{"formula": "Pb2Cd2Sn4Te3S5", "sg": "Cm", "xc": "DFT-PBEsol", "density [g/cm³]": 6.424, "mean distance to the nearest neighbour [Å]": 2.735, "lattice constant a [Å]": 14.76, "lattice constant b [Å]": 8.272, "lattice constant c [Å]": 8.275, "β of the conventional cell [°]": 122.0}
{"formula": "Ru2Al3", "sg": "I4/mmm", "case": "As substituting for Al (next to 9 Al and 5 Ru), 1 in 27", "xc": "r2SCAN+rVV10", "density of states within about 0.4 eV of the Fermi level [states/eV per atom]": 0.268}
{"formula": "In3Hf5", "sg": "No. 123", "xc": "DFT-PBEsol", "elastic constant C33 [GPa]": 168.2, "elastic constant C44 [GPa]": 72.27, "Poisson's ratio (Hill average)": 0.314, "longitudinal speed of sound in a polycrystal [km/s]": 3.632, "transverse speed of sound in a polycrystal [km/s]": 1.890, "elastic Debye temperature [K]": 227.5}
{"formula": "SnCoY(100) surface", "sg": "No. 62", "case": "3.6 Å thick", "xc": "DFT-PBEsol", "density of states within about 0.2 eV of the Fermi level [states/eV per atom]": 0.453}
{"formula": "Nb4TiGe3", "sg": "No. 140", "xc": "MS1", "remark": "doubtful: it includes the strain energy of another functional's geometry", "energy of formation [eV/atom]": -0.60}
{"formula": "TiHfGe(001) surface", "sg": "No. 139", "case": "7.4 Å thick", "xc": "optPBE-vdW", "work function [eV]": 3.60}
{"formula": "alpha-V2Zn3O8", "case": "H substituting for O (4-fold site), 1 in every 16 substituted", "xc": "DFT (LDA)", "remark": "doubtful: it includes the strain energy of another functional's geometry", "substitution energy [eV]": 4.88}
{"formula": "ordered Sn0.5Ge0.25Si0.25", "sg": "No. 40", "xc": "SG4", "remark": "doubtful: it includes the strain energy of another functional's geometry", "energy of formation [eV/atom]": 0.13}